Calculated properties

Calculations on an O atom (neighbours Ga at 2.03 Å (which has 5 O), Zn at 2.06 Å (4 O), In at 2.09 Å (5 O), In at 2.32 Å (6 O); 2.78 Å from the defect) at an O vacancy holding one H (charge +1; as H on metal; the missing O was bonded to 1 In, 1 Ga and 2 Zn; nearest metals Ga at 1.9 Å, In at 2.3 Å, Zn at 2.6 Å, Zn at 3.1 Å and In at 3.6 Å) in InGaZnO$_4$ with an amorphous structure with LAK ΔSCF on r²SCAN geometries (remark: not checked against measurements; a learned potential made the glass; includes a lasting rearrangement of the glass; without the cell's charged background, about 0.2 eV higher per unit of positive charge) yield an O 1s core-level binding energy shift relative to the O average in the defect-free film of 0.08 eV.